{"formula": "gaseous Ni(CO)3(py)", "case": "name: tricarbonyl(pyridine)nickel", "xc": "ωB97X-D3(BJ)", "distance from the nickel centre to a ligand carbon atom [Å]": 1.812, "internuclear separation R(Ni–N) [Å]": 2.089, "smallest angle subtended at nickel by two bonded carbon atoms [°]": 112, "largest angle subtended at Ni by two C atoms [°]": 113, "C-Ni-N bond angle (min.) [°]": 106, "largest carbon–nickel–nitrogen bond angle [°]": 108}
{"formula": "2H polytype of MoSe2 (P63/mmc) with chlorine replacing 6.25% of the selenium (2.0×10²¹ dopant atoms per cm³)", "case": "neutral dopants periodically arranged in the layered bulk, cell fixed to the undoped r2SCAN+rVV10 one, spin-orbit interaction omitted", "xc": "r2SCAN on r2SCAN+rVV10 geometries", "remark": "the same calculation in HSE06 missed its lab check", "calculated ΔE_g on doping (host-like band edges) [eV]": -0.008}
{"formula": "reaction HiPr-amd* → iPr-amd* + H* on Co(0001)", "case": "HiPr-amd: N,N'-diisopropylacetamidine, iPr-amd: N,N'-diisopropylacetamidinate", "xc": "r2SCAN+rVV10//rev-vdW-DF2", "remark": "not checked against measurements", "reaction energy with each species adsorbed separately [eV]": -0.67}
{"formula": "CH3N(C)CH2CNCH on Ni(111)", "xc": "rev-vdW-DF2", "remark": "this method missed its lab check", "energy of formation from CH4(g), NH3(g) and H2(g) [eV]": 6.40}
{"formula": "the gas-phase reaction La(OtBu)3 + NH3 → La(NH2)(OtBu)2 + tBuOH", "xc": "r2SCAN-D4//PBE0-D3(BJ)", "remark": "not checked against measurements; the saddle lies below the separated products; the reactants first form a complex; the barrier from the reactants' complex may be much higher", "enthalpy of activation at 298 K (one step, relative to separated reactants) [kJ/mol]": -6.4}
{"formula": "fluorine-on-oxygen substitutional defect in amorphous indium-gallium-zinc oxide (In:Ga:Zn molar ratio of 2:1:1)", "case": "O site originally coordinated by two Zn (1.91, 1.95 Å) and two In (2.13, 2.14 Å), Fermi level at the CBM, relative to ½F2 and ½O2", "xc": "DD-PBE0", "remark": "a learned potential made the glass; not checked against measurements; one site in one model; may include the glass's own relaxation; includes a lasting rearrangement of the glass", "energy of formation for charge state -1 [eV]": 0.30}
{"formula": "amorphous InGaZnO4 with 6.9 OH groups/nm²", "case": "surface In atom (bonded to 5 O; 1.4 Å below the surface's top heavy atom)", "xc": "r2SCAN on r2SCAN+rVV10 geometries", "remark": "one small patch, and a learned potential made the glass; the surface is metastable, as it has a lower form", "ground-state q_Bader(In) [e]": 1.95, "QTAIM charge of In in the presence of the core hole, including the hole's charge [e]": 2.39}
{"formula": "cubic NiSi2", "sg": "#225", "case": "slip by 1/2[1-10] on the (111) plane, slip between atomic layers 1.58 Å apart, 2% in-plane biaxial tension", "xc": "LDA on r2SCAN geometries", "remark": "not checked against measurements", "unstable SFE with both in-plane and out-of-plane relaxation [mJ/m²]": 879}
{"formula": "two-atom system of uncharged Mn and Bi in free space", "case": "lowest-energy electronic solution found, head-on encounter, energy as E_CM", "xc": "scalar-relativistic CCSD(T)", "remark": "not checked against measurements; lacks spin-orbit coupling, which matters here", "minimum internuclear distance at a collision energy of 1 eV [Å]": 2.148, "minimum internuclear distance at a collision energy of 3 eV [Å]": 1.977, "minimum internuclear distance at a collision energy of 10 eV [Å]": 1.729, "minimum internuclear distance at a collision energy of 30 eV [Å]": 1.466, "minimum internuclear distance at a collision energy of 100 eV [Å]": 1.171, "minimum internuclear distance at a collision energy of 300 eV [Å]": 0.905}
{"formula": "Si at the Σ13 (31-40)[0001] symmetric tilt grain boundary in hcp Ru", "case": "substituting for Ru 3.0 Å from the boundary plane, one solute atom per 0.83 nm²", "xc": "DFT-r2SCAN", "remark": "this method missed its lab check", "solute binding energy relative to a substitutional site in bulk Ru, negative if bound [eV]": -0.27}
{"formula": "gas-phase reaction Cr(CO)3 → Cr(CO)2 + CO", "xc": "PBE0-D3(BJ)", "remark": "this method missed its lab check; a ground state's spin is unsure", "DH_298 (bond dissociation enthalpy) [kJ/mol]": 123.2, "molar reaction entropy Δ_rS_m at 298 K and 1 bar [J/(mol K)]": 128}
{"formula": "alpha-quartz SiO2", "sg": "#154", "case": "As_{Si}–C_{O} complex, charge 0, spin 1/2, about C1 symmetry, nucleus: O with 1 Si at 1.61 Å and 1 As at 1.79 Å, 2.67 Å from the atom with the most spin", "xc": "DFT-HSE06", "atomic p spin population ρ_p (PAW sphere) [electrons]": 0.013}
{"formula": "dissociative ionization of gaseous Ir(OAc)2 to Ir(OAc)⁺ + OAc + 2e⁻ by electron impact", "xc": "PBE0-D3(BJ)//ωB97X-D3(BJ)", "remark": "not checked against measurements", "thermochemical threshold at 0 K [eV]": 12.54}
{"formula": "adsorbate-free Mo(110)", "case": "Cl atom (bonded to 3 Mo of the surface) of reacted MoO2Cl2 (split into ClMo (on Mo), 2 × O (on Mo) and Cl (on Mo)), at a coverage of 0.89/nm²", "xc": "PBEsol ΔSCF on r2SCAN+rVV10 geometries", "remark": "its lab check passed, but had no case like this; other products may be lower", "binding energy of the Cl 2p3/2 photoemission line (zero at the Fermi level, calibrated using one measured line) [eV]": 199.41}
{"formula": "Al(C2H5)Br2(ads) → Al(C2H5)Br(ads) + Br(ads) on Al-terminated Al3Ti(110)", "xc": "harmonic transition-state theory on rev-vdW-DF2", "remark": "this method missed its lab check on barriers", "lg(k_fwd/s⁻¹) at 200 °C": 11.5, "lg(k_fwd/s⁻¹) at 300 °C": 11.7, "lg(k_fwd/s⁻¹) at 400 °C": 11.8, "300 °C reverse rate constant per site at unit coverages, log10(k/s⁻¹)": 12.2, "base-10 logarithm of the reactive sticking coefficient at 300 °C": 0.0}
{"formula": "cubic RuAl", "sg": "#221", "case": "freestanding [111]-oriented nanowire, 0.96 nm in diameter,, modeled as a periodic Al14Ru14 cell of 28 atoms", "xc": "RPBE on rescaled r2SCAN geometries", "remark": "not checked against measurements", "formation energy per atom relative to the parent bulk crystal at 0 K [eV per atom]": 0.807, "excess energy normalized by the nominal surface area at 0 K [J/m²]": 2.27}